Simulation summary

According to LDA, tetragonal Nb4Ta3Sc (space group P4/mmm, tetragonal) has a density of states within about 0.2 eV of the Fermi energy of 1.517 states/eV per atom.

According to GGA-PBEsol, BaLaAu2As2 (space group P-3m1) has a formation energy from the elements of -0.97 eV per atom.

At the HISS level, cubic Al2La6O (space group Fm-3m, cubic) (uniaxial strain ∥ [110]: +1.5%, transverse dimensions constant) (remark: without LO-TO splitting) shows a top zone-centre optical mode of 305 cm^-1.

At the vdW-DF-cx level, monoclinic ordered CuGaSe0.5Te1.5 (space group C2, monoclinic) shows a calculated E_g of 0.22 eV.